r2SCAN+SOC run on Y4Au3Li in P4/mmm, under biaxial strain of +2.4% in the (001) plane finished: electronic DOS in a window of about ±0.2 eV centered on the Fermi energy = 0.594 states/eV per atom, E(ε) − E(0) = 10.93 meV/atom, half-trace of the in-plane stress tensor (compression negative) = 3.043 GPa
LDA run on A15 trivanadium silicide finished: electronic DOS in a window of about ±0.2 eV centered on the Fermi energy = 1.548 states/eV per atom
HSE run on MnCo2Sn3 in Cmmm, under biaxial strain of +1% in the (100) plane (remark: doubtful: it relaxed to a cell whose proportions differ from the given one's by over 8%) finished: electronic DOS in a window of about ±0.2 eV centered on the Fermi energy = 0.272 states/eV per atom, spin polarization around the Fermi energy = 26.90 %, largest local spin magnetic moment μ_spin = 4.050 μ_B, E(ε) − E(0) = 1.640 meV/atom, half-trace of the in-plane stress tensor (compression negative) = 1.352 GPa
LDA run on Ti3AlC in Pm-3m finished: electronic DOS in a window of about ±0.2 eV centered on the Fermi energy = 0.566 states/eV per atom
r2SCAN+rVV10 run on RuPtCoNi5 in P4/mmm finished: electronic DOS in a window of about ±0.2 eV centered on the Fermi energy = 1.040 states/eV per atom, spin polarization around the Fermi energy = -56.86 %, largest local spin magnetic moment μ_spin = 2.106 μ_B
v2-sregTM run on ZnGa3Si4 in Imm2, at the lattice parameters of ZnGa3Al4 finished: electronic DOS in a window of about ±0.2 eV centered on the Fermi energy = 0.388 states/eV per atom
PBEsol+SOC run on LaCo2Ge2 in I4/mmm finished: electronic DOS in a window of about ±0.2 eV centered on the Fermi energy = 0.896 states/eV per atom
GGA-PBEsol run on HfSiCSn in P3m1 finished: electronic DOS in a window of about ±0.2 eV centered on the Fermi energy = 0.588 states/eV per atom, Fermi-surface average of vF = 2.657 10⁵ m/s
r²SCAN run on beta-WB in Cmcm, +2.4% uniaxial strain along [010] finished: electronic DOS in a window of about ±0.2 eV centered on the Fermi energy = 0.392 states/eV per atom, Fermi-surface average of vF = 6.916 10⁵ m/s, E(ε) − E(0) = 6.180 meV/atom, σ_uniaxial (tensile > 0) = 7.758 GPa
HISS+SOC run on AgCuAl6 in P4/mmm finished: electronic DOS in a window of about ±0.2 eV centered on the Fermi energy = 0.296 states/eV per atom
r2SCAN+rVV10 run on TaNi in P4/nmm finished: electronic DOS in a window of about ±0.2 eV centered on the Fermi energy = 0.499 states/eV per atom, Fermi-surface average of vF = 4.587 10⁵ m/s
r²SCAN run on Y2AlSi2 in Immm finished: electronic DOS in a window of about ±0.2 eV centered on the Fermi energy = 0.453 states/eV per atom
GGA-PBEsol run on AuAsTe4 in C2/m, at 1.5 gigapascals finished: electronic DOS in a window of about ±0.2 eV centered on the Fermi energy = 0.467 states/eV per atom
r2SCAN+D3(BJ)+SOC run on AlPt2In in Cmcm finished: electronic DOS in a window of about ±0.2 eV centered on the Fermi energy = 0.236 states/eV per atom
WC run on V3Se in Pm-3n, on the lattice of Nb3Se finished: electronic DOS in a window of about ±0.2 eV centered on the Fermi energy = 0.946 states/eV per atom
optB88-vdW run on HfVS2Te2 in P-3m1 finished: electronic DOS in a window of about ±0.2 eV centered on the Fermi energy = 0.680 states/eV per atom, spin polarization around the Fermi energy = 65.15 %, largest local spin magnetic moment μ_spin = 1.399 μ_B
HSE run on RhPt2Sn in P4/mmm, -2.4% uniaxial strain along [110] finished: electronic DOS in a window of about ±0.2 eV centered on the Fermi energy = 0.496 states/eV per atom, Fermi-surface average of vF = 3.600 10⁵ m/s, E(ε) − E(0) = 8.732 meV/atom, σ_uniaxial (tensile > 0) = -8.193 GPa
r2SCAN+rVV10 run on Y3TiN4 in Cmmm, at the lattice parameters of Y3ZrN4 finished: electronic DOS in a window of about ±0.2 eV centered on the Fermi energy = 0.225 states/eV per atom
GGA-PBEsol run on LiMoOsGa in F-43m, at the lattice parameters of LiMoOsAl finished: electronic DOS in a window of about ±0.2 eV centered on the Fermi energy = 0.136 states/eV per atom
r²SCAN run on Mg3Si2 in P4/mbm finished: electronic DOS in a window of about ±0.2 eV centered on the Fermi energy = 0.249 states/eV per atom
GGA-PBEsol run on InGaAsBi in P-4m2 finished: electronic DOS in a window of about ±0.2 eV centered on the Fermi energy = 0.092 states/eV per atom, Hill shear modulus = 20.33 GPa, VRH Young's modulus = 53.38 GPa, elastic stiffness c11 = 76.70 GPa, elastic stiffness c12 = 28.52 GPa, elastic stiffness c13 = 37.07 GPa
MGGAC run on CrFeCoSn in F-43m (remark: doubtful: the cells may be in different spin or electronic states, so their differences needn't come from the stated change) finished: electronic DOS in a window of about ±0.2 eV centered on the Fermi energy = 1.293 states/eV per atom, Fermi-surface average of vF = 1.768 10⁵ m/s, spin polarization around the Fermi energy = -47.43 %, largest local spin magnetic moment μ_spin = 2.410 μ_B
HSE run on BaMgCu in P4/nmm finished: electronic DOS in a window of about ±0.2 eV centered on the Fermi energy = 0.769 states/eV per atom
r²SCAN run on Co2NiGe2 in R3m, at 4 GPa finished: electronic DOS in a window of about ±0.2 eV centered on the Fermi energy = 0.479 states/eV per atom
GGA-PBEsol run on Hf2Ti3Mn in R-3m finished: electronic DOS in a window of about ±0.2 eV centered on the Fermi energy = 1.321 states/eV per atom, Hill shear modulus = 44.46 GPa, VRH Young's modulus = 120.0 GPa, elastic stiffness c11 = 198.9 GPa, elastic stiffness c12 = 95.77 GPa, elastic stiffness c13 = 97.37 GPa
HSE run on LaRhAsO in P4/nmm finished: electronic DOS in a window of about ±0.2 eV centered on the Fermi energy = 0.388 states/eV per atom
SCAN+rVV10 run on AuCu in Pm-3m finished: electronic DOS in a window of about ±0.2 eV centered on the Fermi energy = 0.273 states/eV per atom, Fermi-surface average of vF = 12.94 10⁵ m/s
r2SCAN+SOC run on TiAu4Zn3 in P4/mmm finished: electronic DOS in a window of about ±0.2 eV centered on the Fermi energy = 0.447 states/eV per atom
MS-B86bl run on cubic rhenium trioxide finished: electronic DOS in a window of about ±0.2 eV centered on the Fermi energy = 0.224 states/eV per atom, Fermi-surface average of vF = 8.617 10⁵ m/s
r²SCAN run on Cu5In in C2/m finished: electronic DOS in a window of about ±0.2 eV centered on the Fermi energy = 0.305 states/eV per atom
HSE run on TaNbCr4 in F-43m, at the lattice parameters of HfNbCr4 finished: electronic DOS in a window of about ±0.2 eV centered on the Fermi energy = 0.566 states/eV per atom
PBEsol+D3 run on trigonal BaSi2 in P-3m1, +1.5% biaxial strain in the (0001) plane finished: electronic DOS in a window of about ±0.2 eV centered on the Fermi energy = 0.411 states/eV per atom, Fermi-surface average of vF = 5.851 10⁵ m/s, E(ε) − E(0) = 4.368 meV/atom, half-trace of the in-plane stress tensor (compression negative) = 1.758 GPa